First-principles data

- YNi2Mg3 in P6/mmm: GGA-PBEsol formation energy per atom -0.10 eV/atom
- Cr2Ge4SeTe5 in C2/m: GGA-PBEsol formation energy per atom -0.04 eV/atom
- Ta2Hf5 in C2/m: r²SCAN formation energy per atom 0.13 eV/atom
- Sc5Ir6Al in Immm: HSE formation energy per atom -1.21 eV/atom